Simulation summary

crystal	symmetry	method	result
NZP-type SrTi4(PO4)6	-	r²SCAN shifted to the HSE06 gap	index of refraction at 589 nm for light polarized perpendicular to the c-axis 1.86; real part of the refractive index for E ∥ c at 589 nm 1.87
orthorhombic ScSeBr	Pmmn, orthorhombic	r²SCAN+rVV10 shifted to the HSE06 gap	refractive index along the a axis at 589 nm 2.62; n_b(589 nm) 2.81; real part of the refractive index for E ∥ c at 589 nm 2.41
RbAuSiS3	C2/m	r²SCAN+rVV10 shifted to the HSE06 gap	refractive index n at 3° from [100] (λ = 589 nm) 2.06; n_b(589 nm) 2.24; n (λ = 589 nm, E nearly ⊥ ab) 2.35
orthorhombic Na3AlAs2	Ibam, orthorhombic	r²SCAN shifted to the HSE06 gap	refractive index along the a axis at 589 nm 3.11; n_b(589 nm) 3.16; real part of the refractive index for E ∥ c at 589 nm 3.17
La2AgBiS5	Pnma	r²SCAN shifted to the HSE06 gap	refractive index along the a axis at 589 nm 3.34; n_b(589 nm) 3.25; real part of the refractive index for E ∥ c at 589 nm 3.18
monoclinic Cs2NpCl4F2	C2/m, monoclinic	r²SCAN+rVV10 shifted to the HSE06 gap	refractive index at 589 nm nearly normal to the bc plane 1.60; n_b(589 nm) 1.65; refractive index at 589 nm at 5° to the c axis 1.66
Ge2IF3	C2221	r²SCAN+rVV10 shifted to the HSE06 gap	refractive index along the a axis at 589 nm 2.29; n_b(589 nm) 2.18; real part of the refractive index for E ∥ c at 589 nm 2.32
Rb2AgF6	C2/m	r²SCAN shifted to the HSE06 gap	refractive index at 589 nm at 9° to the c axis 1.76; n_b(589 nm) 1.83; refractive index at 589 nm nearly normal to the bc plane 1.98
SrZnFe(PO4)2	P-1	r²SCAN+U shifted to the HSE06 gap	589 nm refractive index along an indicatrix axis inclined at 34° to b 1.73; 589 nm refractive index along an indicatrix axis inclined at 56° to b 1.74; refractive index at 589 nm at 35° to the c axis 1.76
Rb2Sc2ZrS6	C2/m	r²SCAN+rVV10 shifted to the HSE06 gap	refractive index along c* at a wavelength of 589 nm 2.30; refractive index along the a axis at 589 nm 2.58; n_b(589 nm) 2.58
orthorhombic aluminum oxychloride	Pmmn, orthorhombic	r²SCAN+rVV10 shifted to the HSE06 gap	refractive index along the a axis at 589 nm 1.81; n_b(589 nm) 1.69; real part of the refractive index for E ∥ c at 589 nm 1.77
monoclinic Na2C6O6S2Cl4·2H2O	P21/c, monoclinic	r²SCAN+rVV10 shifted to the HSE06 gap	real part of the refractive index for E ∥ c at 589 nm 1.75; n_b(589 nm) 1.82; refractive index n at 589 nm for polarisation normal to (100) 1.86